DFT results

According to PBE, In substituting for Cd in Li2CdPb (Fm-3m) (1 in 8) has a substitutional energy of -0.1 eV.
According to LDA, an antimony substitutional on tellurium in Hg2 S1 Te1 (R3m, rhombohedral) (1 in every 7 substituted) (remark: doubtful: it includes the strain energy of another functional's geometry) has a substitutional energy of 0.7 eV.
At the SevenNet-0 (machine-learned potential) level, Cd substituting for Al in Cr2AlB2 (Cmmm) (under +1% of biaxial strain in the (100) plane (on the ordered crystal's own axes), 1 in 5) shows a substitutional energy of 2.4 eV.
According to LDA, a tungsten substitutional on molybdenum (site 2 of 2) in δ-molybdenum mononitride (P63mc, hexagonal) (1 in every 16 substituted) (remark: doubtful: it includes the strain energy of another functional's geometry) has a substitutional energy of 0.4 eV.
According to PBE, an oxygen substitutional on nitrogen (site 1 of 3) in B2 N1 P1 (Cm, monoclinic) (1 in every 8 substituted) has a substitutional energy of -1.1 eV.
According to PBE, a bismuth substitutional on germanium (site 5 of 5) in Ge5 Ni8 Si3 (Pm, monoclinic) (1 in every 10 substituted) has a substitutional energy of 1.8 eV.
At the SevenNet-0+D3(BJ) (machine-learned potential) level, Zn substituting for Al (site 1 of 3) in GaAl3O6 (R3) (1 in 12) shows a substitutional energy of 5.7 eV.
According to LDA, a phosphorus substitutional on sulfur (site 6 of 7) in Mo3 Nb1 S7 Se1 (P3m1, trigonal) (1 in every 21 substituted) (remark: doubtful: it includes the strain energy of another functional's geometry) has a substitutional energy of 2.2 eV.
According to MS2, a germanium substitutional on arsenic in Ag4 As1 Sb1 Sr1 (R3m, rhombohedral) (1 in every 4 substituted) (remark: doubtful: it includes the strain energy of another functional's geometry) has a substitutional energy of 0.5 eV.
According to PET-OMat-S (machine-learned potential), an indium substitutional on tin (8-fold site) in Ge2 Se1 Sn2 Te3 (Pm, monoclinic) (1 in every 8 substituted) (remark: doubtful: it includes the strain energy of another functional's geometry) has a substitutional energy of 0.2 eV.
At the PBE level, a nitrogen substitutional on oxygen (site 2 of 2) in Al1 Ga1 O3 (R3, rhombohedral) (1 in every 24 substituted) (remark: doubtful: it includes the strain energy of another functional's geometry) shows a substitutional energy of 4.7 eV.
At the PBEsol level, a nitrogen substitutional on carbon (site 2 of 2) in epsilon-Fe2N-type ditungsten carbide (1 in every 9 substituted) shows a substitutional energy of -0.3 eV.